DFT results

| Crystal | Space group | Case | Theory | Isotropic hyperfine parameter A_iso of ¹⁴N [MHz] | ¹⁴N anisotropic hyperfine constant b (A∥ = a + 2b) [MHz] | ¹⁴N NQCC [MHz] | N↑ − N↓ in the atom's Voronoi cell [electrons] |
|---|---|---|---|---|---|---|---|
| β-Si3N4 | P63/m | interstitial N, charge +2, spin 1/2, about Cs symmetry, nucleus: N with 1 N at 1.17 Å and 1 Si at 1.74 Å, part of the defect and with the most spin | PBEsol on HSE06 geometries | 19.2 | 28.4 | 4.04 | 0.506 |